At the DFT-PBEsol level, In2 N1 Sb1 (P-4m2, No. 115) (remark: doubtful: the cell and its end members may not have kept one structure) shows an energy of mixing ΔE_mix (reference states: InSb and InN, both in space group F-43m) of 298.6 meV per atom.